Computed values

Formula	Symmetry	Case	Theory	Result
NaCuS	Pnma	-	r²SCAN+rVV10 with independent particles and HSE06's gap	ε$_∞$ (IPA) 6.02; spread in the absorption edge across light polarizations 0.32 eV; maximum theoretical power conversion efficiency (PCE) of a solar absorber layer 500 nm thick 24.8 %; absorption coefficient at 589 nm 3.23 per μm
Ag2HgGeF8	P2/m	-	r²SCAN+D4	ρ 5.88 g cm⁻³; signed distance to the hull of all other phases (positive above) 26 meV atom⁻¹
BeSi$_2$As$_2$	I4$_1$/amd	-	PET-OMAD, quasi-harmonic to first order (on a structure that the potential relaxed and DFT didn't)	direction-averaged linear CTE at 300 K (MLIP) 5.8 10⁻⁶/K; mean α$_L$ (ML potential, 300–1000 K) 7.3 10⁻⁶/K; average Grüneisen parameter at 300 K from a machine-learning potential 0.77; a-axis CTE at 300 K (MLIP) 1.0 10⁻⁶/K; linear thermal expansivity parallel to b at T = 300 K (machine-learned force field) 1.0 10⁻⁶/K; thermal expansion coefficient along the c axis at 300 K from a machine-learned potential 15.5 10⁻⁶/K
Po$_2$O$_3$(CO$_3$)	Cmc2$_1$	-	r²SCAN+rVV10	magnetic moment per atom 0.00 μ_B/atom
TmIr$_3$B$_2$	P6/mmm	-	r²SCAN, harmonic	r2SCAN frequency of the lowest optical mode at Γ (negative values denote imaginary frequencies) 22 cm-1; highest Γ-point phonon frequency without LO-TO splitting (r2SCAN) 654 cm-1; lowest cell-doubling phonon frequency (r2SCAN, negative if imaginary) 37 cm-1; max. imag. phonon freq. (r2SCAN, listed as negative, 0 if none) 0 cm-1; upper limit of the r2SCAN phonon spectrum 747 cm-1; average phonon frequency ⟨ω⟩ calculated with r2SCAN 235 cm-1
LiNiF3	Imm2	compare: mixture	BEEF-vdW against the same mixture	ΔE vs. competing-phase mixture (BEEF-vdW) 31 meV atom⁻¹
Pa$_4$Co$_4$InSn$_3$	P$\bar{4}$3m	-	r2SCAN	magnetic moment per atom 0.00 μ_B/atom
CdSb$_2$O$_6$	P$\bar{3}$1m	-	a calculation of effective masses (r²SCAN on HSE06's structure, without spin-orbit coupling)	hole effective mass in the lightest direction 2.01 m₀; hole effective mass in the heaviest direction 13.94 m₀; energy separation to the next band at the valence band maximum 0.31 eV; smallest r2SCAN-calculated vertical energy difference between the electron band and the next band near the CB edge 4.17 eV; minimum VB1–VB2 splitting over states near the VBM 0.03 eV
BiSeBr	Pnma	-	r²SCAN+rVV10	enthalpy of formation -0.61 eV/atom
NaOH	Pbcm	-	r2SCAN	r2SCAN harmonic volumetric specific heat at 298 K 3.04 MJ/(m³·K)
LaN	Cmcm	-	HSE06	calculated direct band gap 1.48 eV
CaZrB$_4$	P6/mmm	-	PBEsol	magnetic moment per atom 0.00 μ_B/atom